{"formula": "ordered In0.5Al0.5P", "sg": "R3m", "case": "neutral Al monovacancy (site 2 of 4), 48-atom cell, μi = μi(pure element)", "xc": "DFT (PBE)", "energy of formation [eV]": 4.87}
{"formula": "W4Mo2Ir3Ag3", "sg": "Pm", "case": "neutral Mo monovacancy (next to 4 Ag, 4 Ir, 1 Mo and 3 W), 24-atom cell, μi = μi(pure element)", "xc": "r2SCAN meta-GGA", "energy of formation [eV]": 1.72}
{"formula": "MgCo4O8", "sg": "R3m", "case": "neutral native O interstitial, 26-atom cell, μi = μi(pure element)", "xc": "DFT (PBEsol)", "energy of formation [eV]": 1.42}
{"formula": "LiAlBr4", "sg": "Cmmm", "case": "neutral antisite Li on the Al sublattice, 48-atom cell, μi = μi(pure element)", "xc": "revPBE", "remark": "doubtful: it includes the strain energy of another functional's geometry", "energy of formation [eV]": 2.28}
{"formula": "Ti2CN", "sg": "R-3m", "case": "neutral antisite N on the C sublattice, 28-atom cell, μi = μi(pure element)", "xc": "r2SCAN meta-GGA", "remark": "doubtful: it includes the strain energy of another functional's geometry", "energy of formation [eV]": -1.80}
{"formula": "CaCo2As2", "sg": "I4/mmm", "case": "neutral Ca monovacancy, 25-atom cell, μi = μi(pure element)", "xc": "RPBE", "remark": "doubtful: it includes the strain energy of another functional's geometry", "energy of formation [eV]": 2.70}
{"formula": "Si3CGe2", "sg": "P3m1", "case": "neutral C interstitial, 24-atom cell, from the pure elements", "xc": "r2SCAN meta-GGA", "remark": "doubtful: it includes the strain energy of another functional's geometry", "energy of formation [eV]": 1.51}
{"formula": "MgCdHgSe3", "sg": "P3m1", "case": "neutral Mg vacancy, 24-atom cell, from the pure elements", "xc": "DFT (PBEsol)", "energy of formation [eV]": 4.51}